B2 HgMn / r²SCAN (remark: not the ground state; without LO-TO splitting) / maximum zone-center phonon frequency (no LO-TO splitting) 137 1/cm
W2Mo2Se7Te (space group Pm), +1.5% biaxial strain in the (100) plane, other dimensions held / rev-vdW-DF2 / harmonic mean of the directional hole effective masses 0.936 m_0 / energy difference ΔE with respect to the unstrained lattice 5.903 meV atom⁻¹ / mean in-plane stress σ$_∥$ (positive = tensile) 3.000 GPa
monoclinic titanium sulfide Ti$_5$S$_8$ (space group No. 12) / PBEsol / DOS within ~0.4 eV of E$_F$ 0.525 states/eV per atom
tetragonal zinc tin oxide ZnSnO$_2$ (space group No. 99) / PBE+D3 (remark: doubtful) / harmonic mean of the directional hole effective masses 1.086 m_0
tetragonal rutile O$_2$Sn, -2% uniaxial strain along [001] / GLLB-SC / computed direct band gap 3.183 eV [experiment: unstrained O2Sn (rutile, P42/mnm): band gap = 3.7 eV]
rhombohedral tantalum tungsten carbide Ta$_5$W$_2$C$_7$ (space group No. 166), at 10 GPa / r²SCAN / lattice parameter a 3.108 Å / unit-cell edge length c 53.24 Å / theoretical density 15.17 g/cm^3 / average nearest-neighbor distance ⟨d$_{NN}$⟩ 2.186 Å / minimum distance from C to its nearest neighbors 2.145 Å / longest C–neighbour distance in the first coordination sphere 2.219 Å
ZnSnO3 (space group C2/m) / PBE / ΔH$_f$ -1.52 eV/atom
LiNbCl6 (space group R-3) / PBEsol / total (electronic + ionic) dielectric constant 15.8